{"compound": "(110) FeCo2Pt5Ni2 surface", "space_group": "No. 123", "system": "5.7 Å slab", "method": "PBEsol", "mean nearest-neighbor separation [Å]": 2.577, "distance between the top and bottom atomic planes of the slab [Å]": 3.748, "smallest interatomic separation [Å]": 2.538}